Computed values

## Mg_Ga with added H near the a-Al2O3/a-InGaZnO4 interface, within non-crystalline InGaZnO4, 2.3 Å from interface no. 1
r²SCAN results
remark: one site in one model; includes a wider rearrangement of the stack; the same calculation in HSE06 missed its lab check
transition level above valence band of amorphous InGaZnO4 (+2/0): 0.28 eV

## Ga vacancy near the interface of amorphous SiO2 on amorphous InGaZnO4 (model 2), within non-crystalline InGaZnO4, 2.4 Å from interface no. 1
HSE results
remark: one site in one model; the glass itself may hold the carrier; the defect moves or rebonds away from this site; includes a wider rearrangement of the stack; this method missed its lab check
transition level above valence band of amorphous InGaZnO4 (+1/-1): 1.89 eV
transition level above valence band of amorphous InGaZnO4 (-1/-3): 1.92 eV